Compound  Symmetry  Case  Functional  Result
Ni5Al3  Cmmm  structure optimized with r2SCAN, axes chosen so that b > a > c  GGA-PBEsol  product ρλ of resistivity and mean free path (constant mean free path, along a) 11.1 ×10⁻¹⁶ Ω m²; product ρλ of resistivity and mean free path (constant mean free path, along b) 17.1 ×10⁻¹⁶ Ω m²; product ρλ of resistivity and mean free path (constant mean free path, along c) 10.8 ×10⁻¹⁶ Ω m²; product ρλ of resistivity and mean free path (constant mean free path, from the conductivity's mean over directions) 12.4 ×10⁻¹⁶ Ω m²
Sc2RuSi2  C2/m  r2SCAN-optimized geometry with lattice parameters b < c < a  r2SCAN+SOC  product ρλ of resistivity and mean free path (constant mean free path, from the conductivity's mean over directions) 29.5 ×10⁻¹⁶ Ω m²